Computed values

ZrTi2TaN (P4/mmm)
functional: PBEsol
remark: doubtful: the cell and its end members may not have kept one structure
energy of mixing from Ti3TaN and Zr3TaN in the Pm-3m structure: 15.10 meV/atom

ordered Zr₂.₅Ti₀.₅TaN (I4/mmm, tetragonal)
functional: PBEsol
remark: doubtful: the cell and its end members may not have kept one structure
energy of mixing from Ti3TaN and Zr3TaN in the Pm-3m structure: 13.76 meV/atom